First-principles data

HSE06 predicts that trigonal Cu3Hg2Zn (P-3m1, no. 164) has a lowest zone-centre optic mode frequency (negative when imaginary) of 52.12 cm^-1.

HSE06 gives Ca2In3GaTe8 (Pm) (+2.4% biaxial strain in the (010) plane) a lowest zone-centre optic mode frequency (negative when imaginary) of 18.63 cm^-1.